Calculated properties

r2SCAN+rVV10 gives cubic GeTe(111) covered by orthorhombic ScGe(010) a shortest nearest-neighbor distance across the interface of 2.48 Å and an interface dipole of -1.48 eV.
r2SCAN+rVV10 with HSE06 band edges predicts that tetragonal InGaAs2(100) [zincblende (110)] with a pyrite-type PdAs2(100) overlayer (remark: this method failed a lab check: a barrier's change between two metals on one substrate) has an n-SBH of 0.20 eV and a p-SBH of 0.35 eV.
r2SCAN gives C substituting for Si at the C49-TiSi2(021)/Si(110) interface (incorporated dose: 1.19x10^14 at/cm2) (remark: an idealized interface; this method failed its lab check) an n-type Schottky barrier height of 0.41 eV and a SBH for holes of 0.37 eV.
r2SCAN gives ZrO2 covered by Cd3Nb (remark: a learned potential made the glass) a work function Φ of the detached electrode of 3.840 eV and an unrelaxed work of separation of 0.753 J m⁻².
HSE06+SOC gives the Mg0.125Zn0.875Te/AlSb0.6875As0.3125 heterojunction grown on GaSb(110) (remark: this method failed a lab check: barrier for electrons) a CBO (AlSb0.6875As0.3125 relative to Mg0.125Zn0.875Te) of -0.136 eV.
r2SCAN+rVV10 predicts that TiN(001) on LiNbO3(11−20) (lithium niobate structure) has an interface distance d_int of 1.92 Å.
r2SCAN+rVV10 with HSE06 band edges gives a bilayer with WTeSe on top of WSi2N4 a CBO (WTeSe relative to WSi2N4) of -0.965 eV.
r2SCAN+rVV10 predicts that RuAl(110) on a CaO(001) substrate (remark: this method failed a lab check: a work of adhesion's change between two substrates) has an ideal work of separation of 1.18 J m⁻², a min(W_sep, 2γ_metal) of 1.18 J m⁻² and an angle of contact of 124 °.
r2SCAN+rVV10 gives rhombohedral BaTiF6(11-20) covered by cubic YH2(111) (remark: this method failed a lab check: work of separation) an ideal work of separation of 0.92 J m⁻².
r2SCAN+rVV10 gives C2/m CoGe(110) on P-31m InSiTe3(0001) (remark: this method failed a lab check: work of separation) an ideal work of separation of 1.06 J m⁻².
r2SCAN+rVV10 with HSE06 band edges predicts that hexagonal WS2(0001) with a CsCl-type SmRh(111) overlayer (remark: this method failed a lab check: a barrier's change between two metals on one substrate; 4f levels left out) has an n-SBH of 0.49 eV and a p-SBH of 1.01 eV.
HSE06+SOC predicts that the AlAs/Ge0.90625Si0.09375 heterojunction grown on GaAs(110) has a VBO (AlAs relative to Ge0.90625Si0.09375) of -1.216 eV, a calculated band gap of AlAs of 1.969 eV and a calculated band gap of Ge0.90625Si0.09375 of 0.745 eV.
dielectric-dependent PBE0 predicts that Si0.9Mg0.1O1.9 deposited on Si (remark: a learned potential made the glass; this method failed its lab check) has a calculated insulator bandgap Eg of 8.867 eV.
r2SCAN+rVV10 predicts that Fd-3m TiW(110) [bcc (110)] on Pm-3m TmMg(110) has an ideal work of separation of 3.06 J m⁻², a shortest nearest-neighbor distance across the interface of 2.95 Å and a contact potential difference of 0.79 eV.
r2SCAN predicts that HfO2 covered by IrZr (remark: a learned potential made the glass; this method failed a lab check: effective work function on HfO₂) has an EWF of 3.814 eV.
r2SCAN+rVV10 with HSE06 band edges gives cubic PrN(100)/cubic GeTe(100) (remark: 4f levels left out) a VBO (PrN relative to GeTe) of -0.96 eV and a CBO (PrN relative to GeTe) of -0.82 eV.
r2SCAN+rVV10 with HSE06 band edges predicts that orthorhombic La2TiO5(001) with an α-Ga(001) overlayer (remark: this method failed a lab check: a barrier's change between two metals on one substrate) has an n-SBH of 1.14 eV and a p-SBH of 3.95 eV.
HSE06 predicts that interstitial O at the NiSi(212)/Si(001) interface (incorporated dose: 1.69x10^14 at/cm2) (remark: another sort of site lies lower; the contact is strongly strained; an idealized interface; the same calculation in r2SCAN failed its lab check) has an E_rel of an interstitial in bulk Si vs. the main interface site of 0.74 eV, a ΔE (interface interstitial minus main interface site) of 0.00 eV and an energy of an interstitial in NiSi away from the interface, relative to the main interface site of 3.21 eV.
r2SCAN+rVV10 predicts that monolayer arsenene on TaSe2 has an unrelaxed work of separation W_sep of 0.280 J m⁻², a vertical distance between the monolayer and the surface of 3.323 Å, a work function Φ of the contact of 5.624 eV and a shift of the vacuum level caused by the 2D overlayer of -0.371 eV.
r2SCAN with HSE06 band edges gives La on diamond(110) (remark: this method failed its lab check) an n-SBH of 4.09 eV and a p-SBH of 1.20 eV.
r2SCAN+rVV10 with HSE06 band edges predicts that orthorhombic MoO3(100) with an orthorhombic CuTe(001) overlayer (remark: this method failed a lab check: a barrier's change between two metals on one substrate) has an n-SBH of 0.32 eV and a p-SBH of 2.89 eV.
r2SCAN gives TiB2 on Si(001) an interface energy E_int of 2.52 J m⁻².
a dielectric-dependent hybrid+SOC gives the SrTiO3/Sr0.5Ba0.5GeO3 heterojunction grown on SrTiO3(001) a VBO (SrTiO3 relative to Sr0.5Ba0.5GeO3) of 0.038 eV, a calculated band gap of SrTiO3 of 3.447 eV and a calculated band gap of Sr0.5Ba0.5GeO3 of 1.416 eV.
r2SCAN+rVV10 with dielectric-dependent hybrid r2SCAN band edges gives cubic GaSb(110)/chalcopyrite AgGaTe2(110) (remark: not checked against measurements) a VBO (GaSb relative to AgGaTe2) of 0.54 eV and a CBO (GaSb relative to AgGaTe2) of -0.04 eV.